Calculated properties

Sc3CrHf3N8 in R-3m
functional: MACE-MPA-0 (machine-learned potential)
single-crystal elastic constant C44: 136.1 GPa
polycrystalline Poisson's ratio ν (Hill average): 0.226
polycrystalline longitudinal sound velocity: 7.004 km s⁻¹
polycrystalline shear wave velocity: 4.168 km s⁻¹
Debye characteristic temperature from elastic data: 604.9 K

CaLaAuCd in F-43m, on the lattice of CaLaAuZn
functional: r2SCAN
single-crystal elastic constant C44: 28.32 GPa
polycrystalline Poisson's ratio ν (Hill average): 0.354
polycrystalline longitudinal sound velocity: 3.571 km s⁻¹
polycrystalline shear wave velocity: 1.698 km s⁻¹
Debye characteristic temperature from elastic data: 193.8 K